Simulation summary

crystal & system & theory & remark & ionisation energy [eV] \\
\hline
Bi5SbSeTe8 & sheet, -2% biaxial strain in its plane & revPBE+D3(BJ) & - & 5.10 \\
Hg₃AsSe₄I & 2D slab, biaxial strain ε_∥ = +2% & GGA-PBEsol & doubtful & 5.79 \\
InGaO2 & sheet & r²SCAN & doubtful & 6.57 \\
CdI₂ & 2D slab, biaxial strain ε_∥ = +2% & DFT-LDA & - & 6.57 \\
ReVS₂Se₂ & 2D slab, fixed MoReS₂Se₂ cell & DFT-LDA & doubtful & 5.73 \\
ordered Hf₀.₅Ti₀.₅Se₂ & 2D slab, biaxial strain ε_∥ = +1.5% & GGA-PBE & - & 5.41 \\
ScSbTe3 & sheet & PBE+rVV10L & - & 5.10 \\
ordered HfTe₀.₅Se₀.₅S & 2D slab, biaxial strain ε_∥ = +0.5% & GGA-PBEsol & - & 5.47 \\
WSSe & 2D slab & SCAN & doubtful & 6.00 \\
Sn₂HfS₅Se & 2D slab, biaxial strain ε_∥ = -1.2% & GGA-PBEsol & - & 5.98 \\
GeBiInS₄ & 2D slab & GGA-PBE & doubtful & 6.06 \\
Bi2S3 & sheet & vdW-DF & - & 6.64 \\
In2Sb2S3Te3 & sheet & GGA-PBEsol & - & 4.97 \\
SnCdSSe & sheet & GGA-PBE & - & 4.66 \\
CuBr & 2D slab & DFT-LDA & - & 5.30 \\
ordered Mo₀.₂₅W₀.₇₅Se₁.₅Te₀.₅ & 2D slab, uniaxially strained in-plane by +2%, normal to a shortest lattice vector, remaining dimensions unchanged & HSE06@PBE & doubtful & 4.94 \\